{"compound": "TlRh", "space_group": "P6/mmm, #191", "method": "r2SCAN+rVV10", "D_calc [g/cm³]": 12.49, "decomposition energy (negative if stable) [meV/atom]": 20, "E_coh [eV per atom]": 4.06, "electronic DOS g(E_F) [per eV per atom]": 0.47}
{"compound": "Ta2ScC3", "space_group": "P-3m1, #164", "method": "r2SCAN", "D_calc [g/cm³]": 10.67, "decomposition energy (negative if stable) [meV/atom]": 21, "E_coh [eV per atom]": 7.94, "electronic DOS g(E_F) [per eV per atom]": 0.24}
{"compound": "MoSb2O14S2", "space_group": "R-3, #148", "method": "r2SCAN+rVV10", "D_calc [g/cm³]": 4.53, "decomposition energy (negative if stable) [meV/atom]": 33, "E_coh [eV per atom]": 4.53}
{"compound": "SnMnRb2Se2S2", "space_group": "P-421m, #113", "method": "r2SCAN+rVV10", "D_calc [g/cm³]": 4.23, "decomposition energy (negative if stable) [meV/atom]": 20, "E_coh [eV per atom]": 3.57}